C₂Sc₄Se (space group #63)
functional: r2SCAN meta-GGA
bulk modulus: 116 GPa

cubic strontium fluoride (space group #225)
functional: HSE06 hybrid DFT
calculated least direct gap: 9.12 eV
calculated band gap with spin-orbit coupling: 9.02 eV

CCl₃F₃Si (221̄) (space group #12)
functional: r2SCAN meta-GGA
surface energy: 0.02 J/m2

Mg₄Ni₅Sb₄ (space group #160)
functional: r²SCAN+rVV10
shear modulus: 52 GPa
Young's modulus: 134 GPa

YB₄ (yttrium tetraboride) (space group #127)
functional: r²SCAN, quasi-harmonic to first order
mean linear thermal expansion at 300 K by r2SCAN: 5.5 10⁻⁶/K
mean linear thermal expansion from 300 to 1000 K by r2SCAN: 7.6 10⁻⁶/K
mean Grüneisen parameter at 300 K by r2SCAN: 1.25
thermal pressure coefficient at 300 K by r2SCAN: 2.93 MPa/K
experiment: linear thermal expansion coefficient 7.68 10⁻⁶/K (ceramic, 293 to 1273 K, quasi-isotropic mean, pressed and sintered)

Al₂S₂Se (space group #9)
functional: HSE06 hybrid DFT
calculated least direct gap: 3.21 eV
calculated band gap with spin-orbit coupling: 3.16 eV

F₇Sb₂ (space group #11)
functional: r²SCAN+rVV10
net moment: 0.00 μB/atom

Co₇Mn (space group #225), neutral Mn vacancy
functional: r2SCAN meta-GGA
change of the net moment by a vacancy: -2.41 μB

Tl4Sb (space group P4/mcc)
functional: r²SCAN+rVV10
net moment: 0.00 μB/atom

Fe₂Se₃V (space group #63)
functional: r2SCAN meta-GGA
largest atomic moment: 3.26 μB
magnetisation: 0.00 T
size of the spin polarisation at Fermi level: 0.00 %
lead of parallel spins over the best other order: -134 meV per magnetic atom

monoclinic zirconia, F interstitial
functional: r2SCAN meta-GGA
binding energy of one added F atom: 0.23 eV
volume that one added F atom takes up: -0.2 Å³
change of the cell's net moment with one F atom added: 1 μB

AsCZr₃ (space group #63)
functional: r2SCAN meta-GGA
volume: 17.3 Å³/atom

MoNb₃Ta₆ (space group #11)
functional: r2SCAN meta-GGA
density: 13.65 g/cm³
energy above competing phases: 18 meV/atom
cohesive energy: 7.30 eV/atom
states at Fermi level: 1.15 per eV per atom

CaGaP (space group #62)
functional: r²SCAN+rVV10
shear modulus: 39 GPa
Young's modulus: 95 GPa

Zr6CO2 (space group P-31m)
functional: r²SCAN+rVV10
elongation of the equilibrium shape: 1.02
flatness of the equilibrium shape: 1
share of the equilibrium shape on its main form of face: 27 %
mean surface energy of the equilibrium shape: 1.95 J/m²
formation energy of a 5 nm particle: -1.308 eV per atom
sphericity of the equilibrium shape: 0.96

Rb4Au6Se3S2 (space group P-62c)
functional: G0W0 from r²SCAN (with r²SCAN's spin-orbit coupling added)
calculated least direct gap by G0W0 with spin-orbit coupling: 2.75 eV
calculated excess of the least direct gap over the band gap by G0W0 with spin-orbit coupling: 0.00 eV

Mn₅Ni (space group #38)
functional: r2SCAN meta-GGA
energy of the cheapest swap of two unlike atoms: 0.16 eV

Cu₅FeSc₆ (space group #71)
functional: r2SCAN meta-GGA
energy of formation: -0.20 eV/atom

TaW₃ (110) (space group #71)
functional: r2SCAN meta-GGA
work function: 4.40 eV

Al₃Ca₂Sn (0001) (space group #166)
functional: r2SCAN meta-GGA
surface energy: 0.77 J/m2

Cd₈Ge₃HfP₁₆Sn₄ (space group #82)
functional: r²SCANh
volume: 24.2 Å³/atom

HgTe (mercury telluride) (space group #216)
functional: HSE06+D3
net moment: 0.00 μB/atom

Ir₂Ni (space group #139)
functional: r²SCAN with the RPA's correction
mean energy of a set of vacancies with the RPA's correction: 1.91 eV

Pd4Zn (space group R-3m)
functional: r2SCAN meta-GGA
remark: the magnetic order is undecided
largest atomic moment: 0.29 μB
magnetisation: 0.00 T
size of the spin polarisation at Fermi level: 0.00 %
lead of parallel spins over the best other order: 0.0 meV per magnetic atom

O₄Y₂ (111̄) (space group #12)
functional: band alignment (HSE06, as a correction to r²SCAN)
barrier for electrons from InP by HSE06: 3.35 eV
barrier for holes from InP by HSE06: 1.10 eV
limiting barrier from InP by HSE06 at the most stable face: 1.10 eV

GeMg₄₀N₃₂Zn₇ (121) (space group #44)
functional: r2SCAN meta-GGA
surface energy: 1.15 J/m2

Fe2Co3 (space group I4/mmm)
functional: OFR2
net moment: 2.13 μB/atom

Al₅CuW₂ (space group #123)
functional: DFT (PBEsol)
mean surface energy of the equilibrium shape: 2.10 J/m²
flatness of the equilibrium shape: 1
elongation of the equilibrium shape: 1.03
sphericity of the equilibrium shape: 0.94
formation energy of a 5 nm particle: 0.110 eV per atom

Ba3SiI2 (space group Fddd)
functional: r²SCAN+rVV10
bulk modulus: 22 GPa

Fe5Ir4 (space group R-3m)
functional: r2SCAN meta-GGA
largest atomic moment: 3.05 μB
magnetisation: 0.32 T
size of the spin polarisation at Fermi level: 24 %
lead of parallel spins over the best other order: -139 meV per magnetic atom

Mo₂Ni (space group #139)
functional: r2SCAN meta-GGA
energy of formation: 0.08 eV/atom

Al₃Hf₂Pd (space group #194)
functional: r2SCAN meta-GGA
volume: 16.9 Å³/atom